Simulation summary

clean (100) surface of TiN, reaction [C2H5O]* + MoF6 → F* + [C2H5O]MoF5 at a full inhibitor layer of ethanol (bound by EtOH → C2H5O* + ½ H2; 6.7 per nm²), 1.78 nm² cell, gas at 10 Pa
functional: transition-state theory on optB88-vdW//r2SCAN+rVV10
remark: not checked against measurements; each molecule is taken to wait as the bound ion; from a constrained structure, not a true saddle; with estimated vibrations
log10 of the reaction probability per collision (400 °C): -5.4

OH-terminated amorphous Ta$_2$O$_5$ (4.7 OH nm⁻²), tetrakis(tert-butoxo)hafnium adsorbed, 1.27 nm² cell
functional: HSE06-D3(BJ)//r2SCAN+rVV10
remark: not checked against measurements; crowded by its periodic images; one patch of a glass that a learned potential made; the slab has a lower form
molecular adsorption energy (negative if bound): -2.51 eV

the gas-phase ion-pair formation e⁻ + NHCl2 → NHCl⁺ + Cl⁻ + e⁻
functional: r2SCAN-D4//ωB97X-D3(BJ)
remark: not checked against measurements; a ground state's spin is unsure
thermochemical threshold energy at 0 K: 8.66 eV

bare NiSi (010) substrate (Pnma axes, b < a, c), surface Ni atom (bonded to 4 Si, and to F of the adsorbate; 0.1 Å above the adsorbate-free surface's top heavy atom) beside intact adsorbed WF6, coverage 0.89 per nm²
functional: RPBE ΔSCF on r2SCAN+rVV10 geometries
remark: its lab check passed, but had no case like this; the thin slab distorts; the surface is metastable, as it has a lower form; partly dissociated, with a bond stretched by over 18%; its calibration, in a metal, may not carry over; at best metastable, as a reacted form is lower
core-level Ni 2p3/2 binding energy (from the Fermi level, calibrated to one measured line): 852.67 eV

amorphous multicomponent oxide with In, Ga and Zn cations in a mole ratio of 1:2:1, O atom (neighbours Zn at 1.83 Å (which has 3 O), Ga at 1.88 Å (5 O), Zn at 2.15 Å (5 O), In at 2.33 Å (6 O); 2.44 Å from the defect) at an O vacancy holding one H (charge -1; as H on metal; the missing O was bonded to 1 Ga and 3 Zn; nearest metals Zn at 1.7 Å, Zn at 1.8 Å, Zn at 2.3 Å, Ga at 2.8 Å and In at 3.5 Å)
functional: HSE06 ΔSCF on r2SCAN geometries
remark: not checked against measurements; a learned potential made the glass; metals trap two of the electrons, and in HSE06 such forms are almost never as stable as charge +1; without the cell's charged background, about 0.2 eV higher per unit of positive charge
core-level O 1s binding-energy shift (relative to its element's mean in the defect-free film): -0.02 eV

ZnInGaO4 in R3m, As on Ga's site, ordered model, neutral, 1e20 defects/cm³
functional: r2SCAN + T-matrix and Boltzmann transport
remark: this method missed its lab check; the real, disordered material conducts heat much less well; rough, as an atom is too loosely held to be harmonic
mean phonon-defect scattering rate from the force-constant change alone (0.5 THz): 0.078 ns⁻¹
mean phonon-defect scattering rate from the force-constant change alone (1 THz): 1.8 ns⁻¹
mean phonon-defect scattering rate from the force-constant change alone (1.5 THz): 31 ns⁻¹
mean phonon-defect scattering rate from the force-constant change alone (2 THz): 160 ns⁻¹
mean phonon-defect scattering rate from the force-constant change alone (3 THz): 69 ns⁻¹
mean phonon-defect scattering rate from the force-constant change alone (4 THz): 60 ns⁻¹

V_O in the m-HfO$_2$(010)/Mo(110) stack (two Mo(110) electrodes, O excess of 5.6 nm⁻²), 4.3 Å from the electrode's outer plane at interface 2, in the monoclinic HfO2, at a site bonded to 4 Hf, 9.4×10¹³ per cm²
functional: DFT-r2SCAN
remark: one site in one model; only metastable here; unstable Bader basins
number of Bader electrons that the electrode gains from the defect: 0.03

Si$_{0.5}$Ge$_{0.5}$(100)-(2×1) slab whose dimer atoms each carry one H, O atom (in C7H7O; bonded to C, and to Si of the surface) of reacted benzaldehyde (turned into C7H7O (with H from the slab, on Si)), coverage 0.82 per nm²
functional: r2SCAN ΔSCF on r2SCAN+rVV10 geometries
remark: its lab check passed, but had no case like this; one random arrangement of the alloy; other products may be lower
core-level O 1s binding energy (from the vacuum level of the adsorbate-free surface, calibrated to one measured line): 536.41 eV

*SiIN(C(CH$_3$)(NCH$_3$))(CH$_3$) dissociation to *SiN(C(CH$_3$)(NCH$_3$))(CH$_3$) + *I on the Si termination of RhSi(011) (MnP-type cell with b < a < c)
functional: optB88-vdW//rev-vdW-DF2
remark: not checked against measurements
reaction energy (each species adsorbed separately): -0.04 eV

bare Ru(0001) versus amorphous SiO2 with 4.1 OH per nm², initial uptake of bis(cyclopentadienyl)dihydridomolybdenum with no inhibitor, precursor at 10 Pa
functional: transition-state theory on rev-vdW-DF2//r2SCAN+rVV10 (no better than guessing on published processes)
remark: this method missed its lab check on sticking probabilities; first steps on ideal surfaces, not a film's selectivity; one patch of a glass that a learned potential made; the limits are for a further step that takes 1 s or no time; the slab has a lower form; this approach missed its lab check on selectivity; uptake on Ru(0001) may be too high; uptake on SiO2 may be too high
lower limit of log10 of the uptake rate on Ru(0001) over that on SiO2 (150 °C): 4.5
lower limit of log10 of the uptake rate on Ru(0001) over that on SiO2 (250 °C): 4.5
upper limit of log10 of the uptake rate on Ru(0001) over that on SiO2 (150 °C): 7.5
upper limit of log10 of the uptake rate on Ru(0001) over that on SiO2 (250 °C): 6.9

the gas-phase reaction Zr(OEt)4 → Zr(OH)(OEt)3 + C2H4
functional: r2SCAN-D4//PBE0-D3(BJ)
remark: not checked against measurements
activation enthalpy at 298 K (one step): 257.5 kJ/mol

amorphous multicomponent oxide with In, Ga and Zn cations in a mole ratio of 2:1:1, O atom (neighbours Ga at 1.83 Å (which has 4 O), Zn at 2.05 Å (4 O), In at 2.10 Å (6 O), Ga at 2.25 Å (5 O)), defect-free, quenched sample 6
functional: LAK ΔSCF on r2SCAN geometries
remark: not checked against measurements; a learned potential made the glass
core-level O 1s binding-energy shift (relative to its element's mean in the defect-free film): -0.02 eV

LaRhGe$_2$ in Cmcm, r2SCAN structure, axes c < a < b
functional: PBEsol + Boltzmann transport with a constant mean free path
remark: not checked against measurements
transverse orbital magnetoresistance Δρ/ρ (averaged over three axes, with field times mean free path at 100 T nm): 2.2 %
transverse orbital magnetoresistance Δρ/ρ (averaged over three axes, with field times mean free path at 1000 T nm): 47 %
longitudinal orbital magnetoresistance Δρ/ρ (averaged over three axes, with field times mean free path at 100 T nm): 0.95 %
longitudinal orbital magnetoresistance Δρ/ρ (averaged over three axes, with field times mean free path at 1000 T nm): 21 %

NiAl in Pm-3m, in biaxial tension in (100), equal strains in the plane, free along its normal
functional: DFT-r2SCAN
remark: past the first instability in r2SCAN
strain normal to the plane (at 20% biaxial strain): -10.4 %
strain normal to the plane (at 22% biaxial strain): -10.8 %
strain normal to the plane (at 24% biaxial strain): -11.2 %
strain normal to the plane (at 26% biaxial strain): -11.5 %
strain normal to the plane (at 28% biaxial strain): -11.9 %

the reaction cyclo[CH2CH2CH2CH2CH]* → cyclo[CH2CH2CH2CHCH]* + H* on Si-terminated CoSi2(111)
functional: RPBE//rev-vdW-DF2
activation barrier from the adsorbed reactant: 1.18 eV

beta-Si$_3$N$_4$ (0001) with 6.0 OH and 6.0 NH groups per nm², dichlorobis(cyclopentadienyl)hafnium adsorbed, 1.50 nm² cell
functional: ωB97M-V//r2SCAN+rVV10
remark: not checked against measurements; the slab has a lower form
molecular adsorption energy (negative if bound): -0.90 eV

Cu in Fm-3m, Pd substituting for Cu at an intrinsic stacking fault (ISF) on (111)
functional: PBEsol on r2SCAN geometries
remark: not checked against measurements
segregation energy (on the site nearest the fault plane, negative if bound): 0.006 eV
segregation energy (on the lowest site near the fault, negative if bound): -0.004 eV

O at the coincidence interface of Cu(111) with O-terminated α-quartz SiO2(0001), substituting for Cu 1.3 Å from the interface plane, one solute atom per 0.66 nm², matched at 4:1 surface cells, rotated by 0°, SiO2 strained by 2.8% and 2.8%
functional: DFT-r2SCAN
remark: not checked against measurements; an idealized interface, with no sites tried inside the SiO2
segregation energy from an interstitial site in bulk Cu (negative if bound): -1.13 eV

CO on Ru(10-15), 1.35 nm² cell
functional: RPBE//rev-vdW-DF2
remark: a forced packing, past saturation
mean adsorption energy per adsorbate (negative if bound) (17.7 per nm²): -0.52 eV

reaction Ta(N(CH3)2)N* → TaN* + N(CH3)2* on N-terminated ε-TaN(10-11)
functional: harmonic transition-state theory on rev-vdW-DF2
remark: this method missed its lab check on barriers
log10 of the forward rate constant in s⁻¹ (200 °C): 4.4
log10 of the forward rate constant in s⁻¹ (300 °C): 5.8
log10 of the forward rate constant in s⁻¹ (400 °C): 6.8
log10 of the backward rate constant in s⁻¹ (300 °C, per site at unit coverages): 7.7

cleavage of the Si–Si bond in the Si cluster model SiH(SiH$_3$)$_2$-SiH$_3$ by HF in water, 3 further explicit waters, etchant at 1 mol/L, direct path with no adduct
functional: ωB97M-V/SMD//B3LYP-D4
remark: this method missed its lab check
gas-phase electronic part of the Gibbs energy barrier at 25 °C: 124.2 kJ/mol
continuum solvation part of the Gibbs energy barrier at 25 °C: -43.3 kJ/mol
zero-point part of the Gibbs energy barrier at 25 °C: -7.8 kJ/mol
thermal enthalpy part of the Gibbs energy barrier at 25 °C: 4.0 kJ/mol
entropic (-TΔS) part of the Gibbs energy barrier at 25 °C: 42.1 kJ/mol

otherwise clean InP(001)-2×4 with mixed dimers, reaction H* → H(g) (desorption of a radical) at a surface In atom, a neighbouring P bears nothing, 2.77 nm² cell
functional: rev-vdW-DF2//r2SCAN+rVV10
remark: not checked against measurements; its electronic state is in doubt
desorption energy: 1.67 eV

amorphous In-Zn oxide (In:Zn = 1:2), O atom (bonded to 4 In; 3.11 Å from the defect) at interstitial H (charge -1; as a hydroxyl; nearest metals In at 2.6 Å, Zn at 2.7 Å, In at 2.8 Å, Zn at 2.8 Å and Zn at 2.9 Å)
functional: DFT-r2SCAN
remark: such values missed their lab check; a learned potential made the glass; metals trap two of the electrons, and in HSE06 such forms are almost never as stable as charge +1; includes a lasting rearrangement of the glass
quadrupole coupling C_Q of ¹⁷O: -2.02 MHz
field-gradient asymmetry η: 0.03

indium gallium oxide (amorphous, 1 In per 5 Ga), O vacancy (charge +1; the missing O was bonded to 1 In and 2 Ga; nearest metals Ga at 1.8 Å, In at 2.0 Å, Ga at 2.5 Å, Ga at 3.4 Å and Ga at 3.5 Å)
functional: DFT-r2SCAN
remark: not checked against measurements; a learned potential made the glass
standard deviation of the whole ESR pattern from In, Ga and H hyperfine splittings: 392.3 mT
standard deviation of the whole ESR pattern from In, Ga and H hyperfine splittings (without the nucleus that adds most): 25.0 mT
participation ratio of the spin (as a share of a cell of about 180 atoms): 0.042

near-interface trivalent silicon (two Si back bonds, one O back bond), Al$_2$O$_3$ on Si(001), 0.6 Å into the Si from interface 1, the upper (001) face of Si against Al2O3, total charge 0, reaction: Si• + HCl → Si-Cl + H
functional: HISS
remark: one path at one site in one model; the released atom ends up bonded, not free; not checked against measurements
energy of the initial state relative to the neutral dangling bond alone and HCl in the gas: 1.27 eV
reaction energy from separated reactants to separated products: 0.96 eV

trigonal YOF, P interstitial defect, with the pure elements as reservoirs
functional: rev-vdW-DF2 with HSE06 band edges
remark: a lower state may be missing; not checked against measurements
formation energy with Fermi level in mid gap: 5.16 eV
most stable charge with Fermi level in mid gap: 1 e

tetragonal Mo$_5$Si$_3$ in I4/mcm
functional: PBEsol + Boltzmann transport
remark: the same calculation in r2SCAN missed its lab check; the mean free path is too short for Boltzmann transport to be reliable
electron mean free path at 295 K, as ρλ over the phonon-limited resistivity (along a): 3.63 nm
electron mean free path at 295 K, as ρλ over the phonon-limited resistivity (along c): 3.38 nm
current-weighted electron mean free path at 295 K (along a): 4.08 nm
current-weighted electron mean free path at 295 K (along c): 3.92 nm

KRh2As2 in I4/mmm, r2SCAN structure
functional: HSE06 + Boltzmann transport with a constant mean free path
remark: the same calculation in r2SCAN missed its lab check; so anisotropic that a polycrystal's value can lie far from the mean
apparent carrier density from the size of the mean Hall coefficient at 295 K: 0.792 ×10²² cm⁻³
Hall mobility at 295 K per nm of mean free path: 2.98 cm²/(V s)

indium- and tantalum-codoped HfO$_2$, space group Pbcn (No. 60), cation-site fractions 12.5% In and 12.5% Ta, stress-free, one quasi-random Hf24In4Ta4O64 cell
functional: r2SCAN+rVV10
volume per cation site: 36.35 Å³

Y$_2$Si$_2$O$_7$ in the amorphous state, reaction Y-O + HF → Y-F + H-O of one molecule with one Y-O bond, at one 2.19 Å bond picked as typical, with the attacked Y bonded to 7 O, and the leaving O to 1 Si and 2 Y at angles of 97° and 123° to the bond
functional: rev-vdW-DF2 on r2SCAN+rVV10 geometries
remark: the same calculation in r2SCAN+rVV10 missed its lab check on reaction energies; a learned potential made the glass; other bonds change too; the search is unsure in glasses with a metal; the molecule falls apart with no barrier; the attacked bond doesn't fully break
reaction energy (from the free gas and the empty glass, negative if favourable): -0.45 eV

bcc Mo(211) under a thin melt-quenched Ta layer, layer of 25 atoms per nm², mean of 2 samples, 146 Å² surface cell
functional: DFT-r2SCAN
remark: a learned potential made the layer
mean Mo-Ta bond length between added atoms and the substrate: 3.00 Å

the gas-phase dissociation RhH(PF3) → RhH + PF3
functional: CCSD(T)//ωB97X-D3(BJ)
remark: not checked against measurements
bond dissociation energy at 0 K: 2.24 eV